Computed values

Compound; System; Method; Remark; Result
α-cristobalite SiO2(101) surface with a single-silanol density of 4.9 nm⁻²; "reaction Zr-O-H* + HfCl4 → Zr-O-HfCl3* + HCl (next cycle's ligand exchange; following O-H* + ZrCl4 → O-ZrCl3* + HCl and then O-ZrCl3* + H2O → O-ZrCl2(OH)* + HCl and then O-ZrCl2(OH)* + H2O → O-ZrCl(OH)2* + HCl and then O-ZrCl(OH)2* + H2O → O-Zr(OH)3* + HCl; the grafted Zr is bonded to one O and one OH of the surface), periodic surface cell, 1.63 nm²"; rev-vdW-DF2//r2SCAN+rVV10; "r2SCAN+rVV10 missed its lab check on barriers; a lower path may exist"; "activation barrier (from the adsorbed state) 1.12 eV; transition-state energy (relative to the separated reactants) -0.63 eV; reverse barrier (from the adsorbed products) 0.02 eV; overall barrier (largest rise from any state to a later one, desorption included) 1.22 eV"
Si(100)-(2×1), with one Cl on each dimer atom; "etch step Cl2(g) → Cl (on the site's neighbour Si) + Cl (on the site's own Si), with the surface's Si-Si (the named bond) parted (the first reaction of Cl2 near the Si-Si dimer bond of (*O)(*Si)(*SiCl)SiCl; O inserted in one of its back bonds), 1.18 nm² cell"; HSE06-D3(BJ)//r2SCAN+rVV10 with a ωB97M-V cluster correction; "r2SCAN+rVV10 missed its lab check on barriers; another bond may react more easily"; "activation barrier (from the adsorbed state) 1.02 eV; transition-state energy (relative to the separated reactants) 0.83 eV; reverse barrier 3.30 eV; overall barrier (largest rise from any state to a later one) 1.02 eV"